compound; system; theory; remark; result
180° domain wall on the (010) plane of Pca2_1 HfO2; Pbca-like wall (tetragonal pattern reversed, polar layers in register), -1% biaxial strain across the polar axis; PBEsol; not checked against measurements; polarization change across the domain wall, with oxygen crossing the cation plane 134.5 μC/cm2
180° domain wall on the (010) plane of Pca2_1 ZrO2; with the tetragonal pattern reversed and the polar layers shifted by half a cell, at +1% biaxial strain across the polar axis; PBEsol; not checked against measurements; polarization change across the domain wall, O staying in its cation tetrahedron 101.5 μC/cm2